- the gas-phase reaction Pt(CH2CHCH2)2 → PtH(CH2CHCH2) + CH2CCH2: CCSD(T)//PBE0-D3(BJ) (remark: the same calculation in ωB97M-V missed its lab check on main-group barriers; the saddle lies below the separated products; a bond opens before this saddle, over an unknown barrier) ΔH‡(298 K), single step 131.8 kJ/mol
- gas-phase reaction Pt(MeCp)Me3 + H2O → PtMe3(OH) + MeCpH: ωB97M-V//PBE0-D3(BJ) (remark: not checked against measurements; the saddle lies below the separated products; the barrier from the reactants' complex may be much higher) enthalpy of activation, ΔH‡, at T = 298 K for a single step, with separated reactants as the zero of enthalpy 98.8 kJ/mol, one-step Gibbs activation energy at 298 K and 1 bar with respect to the free reactants 147 kJ/mol, one-step Gibbs activation energy at 500 K and 1 bar with respect to the free reactants 180 kJ/mol, one-step Gibbs activation energy at 700 K and 1 bar with respect to the free reactants 213 kJ/mol
- the gas-phase reaction V(OEt)4 → VH(OEt)3 + MeCHO: ωB97M(2)//PBE0-D3(BJ) (remark: not checked against measurements; the saddle lies below the separated products) one-step activation enthalpy at 298 K 197.1 kJ/mol
- oxidative addition reaction MoCl₄ + NH₃ → MoH(NH₂)Cl₄ in the gas phase: r²SCAN-D4//ωB97X-D3(BJ) (remark: the same calculation in ωB97M-V missed its lab check on activation energies) Δ‡H at 298 K (triplet PES, referenced to separated reactants) 222.1 kJ/mol
- gas-phase reaction Sn(OEt)2 → Sn(OH)(OEt) + C2H4: ωB97M-V//PBE0-D3(BJ) (remark: not checked against measurements) one-step activation enthalpy at 298 K 259.2 kJ/mol, activation Gibbs energy ΔG‡ at 298 K and 1 bar for a single step 258 kJ/mol, activation Gibbs energy ΔG‡ at 500 K and 1 bar for a single step 258 kJ/mol, activation Gibbs energy ΔG‡ at 700 K and 1 bar for a single step 256 kJ/mol
- the gas-phase reaction Hf(NEtMe)4 + HF → HfF(NEtMe)3 + HNEtMe: ωB97M-V//PBE0-D3(BJ) (remark: not checked against measurements; the reactants first form a complex; a lower saddle may have been missed; the barrier from the reactants' complex may be much higher) enthalpy of activation, ΔH‡, at T = 298 K for a single step, with separated reactants as the zero of enthalpy -47.5 kJ/mol, one-step Gibbs activation energy at 298 K and 1 bar with respect to the free reactants -1 kJ/mol, one-step Gibbs activation energy at 500 K and 1 bar with respect to the free reactants 31 kJ/mol, one-step Gibbs activation energy at 700 K and 1 bar with respect to the free reactants 63 kJ/mol
- gas-phase abstraction reaction of GeCl₄ with SiCl₃ to give GeCl₃ and SiCl₄: ωB97M-V//ωB97X-D3(BJ) (remark: this method missed its lab check on activation energies) ΔH‡ (298 K, doublet path, vs. separated reactants) 26.9 kJ/mol
- gas-phase reaction BH2(NEt2) → BH3 + EtN=CHMe: PBE0-D3(BJ) (remark: not checked against measurements; the saddle lies below the separated products) one-step activation enthalpy at 298 K 199.6 kJ/mol, entropy change from reactants to transition state at 298 K and 1 bar, one step 0 J/(mol K)
- gas-phase reaction Ti(MeCp)Et3 → Ti(MeCp)HEt2 + C2H4: ωB97M(2)//PBE0-D3(BJ) (remark: not checked against measurements) one-step activation enthalpy at 298 K 128.1 kJ/mol
- the gas-phase reaction CoCp2 → Co + [CH]1[CH][CH][CH]([CH]2[CH][CH][CH][CH]2)[CH]1: r²SCAN-D4//PBE0-D3(BJ) (remark: the same calculation in ωB97M-V missed its lab check on main-group barriers; the saddle lies below the separated products; a ground state's spin is unsure; a bond opens before this saddle, over an unknown barrier; the products need a change of spin) ΔH‡(298 K), single step 268.1 kJ/mol
- the gas-phase ligand exchange WBr5 + Si2H6 → WHBr4 + SiH3SiH2Br: r²SCAN-D4//ωB97X-D3(BJ) (remark: not checked against measurements; strong spin-orbit coupling is left out) ΔH‡ (298 K, doublet path, vs. separated reactants) 51.8 kJ/mol
- gas-phase reaction HCl + SiH(NH2)3 → H2 + SiCl(NH2)3, second reactant: a molecular model of a hydride on nitride; surface modeled: silicon nitride: PW6B95-D3(BJ)//ωB97X-D3(BJ) (remark: not checked against measurements) ΔH‡ (298 K, singlet path, vs. separated reactants) 79.6 kJ/mol
- the gas-phase reaction CH3CH2OH + SiCl(OSiH3)3 → HCl + Si(OSiH3)3(OCH2CH3), second reactant: a molecular model of a chloride; surface modeled: silica: r²SCAN-D4//ωB97X-D3(BJ) (remark: not checked against measurements) ΔH‡ (298 K, singlet path, vs. separated reactants) 40.4 kJ/mol
- gas-phase reaction Al(CH3CH2CH2CH2)(CH3)2 → AlH(CH3)2 + CH3CH2CHCH2: rev-vdW-DF2//PBE0-D3(BJ) (remark: the same calculation in ωB97M-V missed its lab check on main-group barriers; the saddle lies below the separated products) ΔH‡(298 K), single step 94.7 kJ/mol
- gas-phase reaction Si(vinyl)(NMe2)3 → SiH(NMe2)3 + C2H2: PBE0-D3(BJ) (remark: not checked against measurements) one-step activation enthalpy at 298 K 362.0 kJ/mol, entropy change from reactants to transition state at 298 K and 1 bar, one step 6 J/(mol K)
- gas-phase reaction Si(CH3)3(N(CH3)2) + Si(OH)(OSiH3)3 → Si(OH)(CH3)3 + Si(OSiH3)3(N(CH3)2), second reactant: a molecular model of a lone silanol; surface modeled: silica: PBE0-D3(BJ)//ωB97X-D3(BJ) (remark: not checked against measurements; part of the path wasn't followed, so the barrier may be higher) ΔH‡ (298 K, singlet path, vs. separated reactants) 65.5 kJ/mol
- the gas-phase protolysis Al(CH3)2Cl + HCOOH → Al(HCOO)(CH3)2 + HCl: CCSD(T)//ωB97X-D3(BJ) (remark: the same calculation in ωB97M-V missed its lab check on activation energies) ΔH‡ (298 K, singlet path, vs. separated reactants) -18.3 kJ/mol
- gas-phase reaction BiH2(NEtMe) → BiH3 + MeN=CHMe: CCSD(T)//PBE0-D3(BJ) (remark: not checked against measurements) one-step activation enthalpy at 298 K 249.7 kJ/mol
- gas-phase oxidative addition CoCp(CO) + NH3 → CoH(NH2)Cp(CO): PW6B95-D3(BJ)//ωB97X-D3(BJ) (remark: the same calculation in ωB97M-V missed its lab check on activation energies) ΔH‡ (298 K, singlet path, vs. separated reactants) 109.7 kJ/mol
- gas-phase reaction Sn(vinyl)Cl3 → SnHCl3 + C2H2: ωB97M(2)//PBE0-D3(BJ) (remark: not checked against measurements) one-step activation enthalpy at 298 K 357.9 kJ/mol
- gas-phase reaction Al(CH3)3 + HOSiH2OSiH2OH → Al(OSiH2OSiH2OH)(CH3)2 + CH4, path: proton relay through the neighboring OH; second reactant: a molecular model of a pair of neighbouring silanols; surface modeled: silica: ωB97M-V//ωB97X-D3(BJ) (remark: not checked against measurements; the direct proton transfer may be lower) ΔH‡ (298 K, singlet path, vs. separated reactants) -31.3 kJ/mol
- the gas-phase reaction In(NHtBu)3 → In(NH2)(NHtBu)2 + Me2C=CH2: ωB97M-V//PBE0-D3(BJ) (remark: not checked against measurements) one-step activation enthalpy at 298 K 259.7 kJ/mol, activation Gibbs energy ΔG‡ at 298 K and 1 bar for a single step 261 kJ/mol, activation Gibbs energy ΔG‡ at 500 K and 1 bar for a single step 263 kJ/mol, activation Gibbs energy ΔG‡ at 700 K and 1 bar for a single step 264 kJ/mol
- the gas-phase reaction Ge(tBu)4 → GeH(tBu)3 + Me2C=CH2: ωB97M-V//PBE0-D3(BJ) (remark: not checked against measurements) one-step activation enthalpy at 298 K 393.8 kJ/mol, activation Gibbs energy ΔG‡ at 298 K and 1 bar for a single step 381 kJ/mol, activation Gibbs energy ΔG‡ at 500 K and 1 bar for a single step 374 kJ/mol, activation Gibbs energy ΔG‡ at 700 K and 1 bar for a single step 369 kJ/mol
- the gas-phase reaction HfCl4 + cyclo[NHSiH2NHSiH2] → Hf(cyclo[NSiH2NHSiH2])Cl3 + HCl, second reactant: a molecular model of a silazane ring of two Si; surface modeled: silicon nitride: PW6B95-D3(BJ)//ωB97X-D3(BJ) (remark: not checked against measurements; the saddle lies below the separated products; a structure keeps a stray imaginary mode) ΔH‡ (298 K, singlet path, vs. separated reactants) 43.9 kJ/mol
- vapor-phase ligand metathesis of SiF₄ with Si₂H₆ giving SiHF₃ and SiH₃SiH₂F: CCSD(T)//ωB97X-D3(BJ) (remark: not checked against measurements) ΔH‡ (298 K, singlet path, vs. separated reactants) 185.5 kJ/mol